Computed values

Calculations on t-HfO2(101) with a trigonal ZrS2(0001) overlayer with r²SCAN+rVV10 with HSE06 band edges yield a barrier height for holes going from ZrS2 to HfO2 of 0.962 eV and a barrier height for electrons going from HfO2 to ZrS2 of -3.67 eV.
Calculations on Ti5Ru6Bi2 (space group I4/mmm) with DFT-r2SCAN yield a calculated density of 9.58 g cm⁻³, an E_coh of 5.66 eV atom⁻¹ and an electronic density of states at the Fermi level N(E_F) of 0.13 per eV per atom.
Calculations on the (110) face of Zr6Hg2O (space group Fm-3m) with DFT-r2SCAN yield a surface formation energy of 1.69 J m⁻².
Calculations on Fm-3m NaF(100) on P63/mmc ScAl3C3(10-10) with r²SCAN+rVV10 yield an interface separation energy of 0.891 J m⁻², a minimum atom–atom distance between film and substrate of 1.81 Å and an interfacial dipole of -1.54 eV.
With r²SCAN+rVV10, we obtain for cubic Fe(110)/cubic KMgF3(100), lattice match 3 (remark: this method failed a lab check: work of separation) an interface separation energy of 0.525 J m⁻².
With r²SCAN+rVV10, we obtain for Cr(110) on CaTiO3(100) (orthorhombic perovskite structure) an interface distance d_int of 1.48 Å.
With r²SCAN+rVV10, we obtain for Pbam Y4C5(100) on Fm-3m Li2S(110) (remark: this method failed a lab check: work of separation) an interface separation energy of 0.850 J m⁻².
With r²SCAN+rVV10 with HSE06 band edges, we obtain for cubic ZnGa2O4(110) with a cubic SrF2(110) overlayer a barrier height for holes going from SrF2 to ZnGa2O4 of -1.64 eV and a barrier height for electrons going from ZnGa2O4 to SrF2 of 3.01 eV.
Calculations on Cmcm YSi(001) on Fm-3m Co2MnSi(110), fit 2 with r²SCAN+rVV10 yield an interface separation energy of 2.45 J m⁻², a minimum atom–atom distance between film and substrate of 2.30 Å and a junction contact potential of -1.62 eV.
With r²SCAN+rVV10, we obtain for orthorhombic CaSnO3(001)/B3 BeTe(110) an interface separation energy of 1.75 J m⁻², a minimum atom–atom distance between film and substrate of 1.48 Å and an interfacial dipole of -0.504 eV.
Calculations on the interface of SrTiO3 with LaSc0.75Al0.25O3, pseudomorphic on LaSc0.75Al0.25O3(001) with a dielectric-dependent hybrid + SOC (remark: this method failed a lab check: barrier for electrons) yield a barrier height for electrons going from SrTiO3 to LaSc0.75Al0.25O3 of 2.63 eV.
Calculations on an orthorhombic Ag3Sn(100)/2H delafossite AgAlO2(11-20) Schottky contact with r²SCAN+rVV10 with HSE06 band edges (remark: this method failed a lab check: a barrier's change between two metals on one substrate) yield an E_c − E_F at the interface of 0.630 eV and an E_F − E_v at the interface of 2.25 eV.
With r²SCAN+rVV10, we obtain for bct In(110)/monoclinic ZrO2(11-1) (remark: this method failed a lab check: work of separation) an interface separation energy of 0.570 J m⁻².
With DFT-r2SCAN, we obtain for amorphous SiO2/HfO2 with an oxide layer of 75% Ba and 25% Al (remark: a learned potential made the glass) a threshold voltage shift of -1.10 V, an additional thickness of 2.83 Å and an excess energy per cation over the crystalline oxide of -1.11 eV.
With r²SCAN+rVV10 with HSE06 band edges, we obtain for an α-Co2Si(101)/B3 AlSb(111)A Schottky contact, lattice match 3 (remark: this method failed a lab check: a barrier's change between two metals on one substrate) an E_c − E_F at the interface of 1.07 eV and an E_F − E_v at the interface of 0.480 eV.
Calculations on cubic BaO(100)/tetragonal BaMoO4(001) with r²SCAN+rVV10 yield an interface separation energy of 0.691 J m⁻², a minimum atom–atom distance between film and substrate of 2.70 Å and an interfacial dipole of -1.40 eV.
Calculations on the interface of In0.0625Al0.4375Ga0.5N with AlN, pseudomorphic on AlN(10−10) with HSE06 + SOC (remark: this method failed a lab check: barrier for holes) yield a barrier height for holes going from In0.0625Al0.4375Ga0.5N to AlN of 0.583 eV.
Calculations on Nb3N2 (space group Immm) with r²SCAN+rVV10 yield a B_0 of 282 GPa.
With r²SCAN+rVV10, we obtain for P-3m1 PtSe2(0001) on P-3m1 MgCl2(0001) a minimum atom–atom distance between film and substrate of 3.77 Å and an interfacial dipole of 0.115 eV.
With r²SCAN+rVV10, we obtain for hexagonal BN(0001)/trigonal Mg3Sb2(10-11) an interface separation energy of 0.314 J m⁻², a minimum atom–atom distance between film and substrate of 2.57 Å and an interfacial dipole of -0.856 eV.
With DFT-r2SCAN, we obtain for CsZr2N3 (space group I4/mmm) an enthalpy of formation of -1.40 eV atom⁻¹.
Calculations on cubic perovskite KTaO3(110)/orthorhombic LaRhO3(001) with r²SCAN+rVV10 yield an interface separation energy of 3.00 J m⁻², a minimum atom–atom distance between film and substrate of 2.01 Å and an interfacial dipole of 0.503 eV.
Calculations on cubic HfO2(110)/rhombohedral GeTe(11-20) with r²SCAN+rVV10 yield an interface separation energy of 0.749 J m⁻², a minimum atom–atom distance between film and substrate of 1.87 Å and an interfacial dipole of -2.38 eV.
With r²SCAN+rVV10, we obtain for Fm-3m LaBi(100) on Fm-3m Li2Te(110) a minimum atom–atom distance between film and substrate of 2.85 Å and an interfacial dipole of 0.306 eV.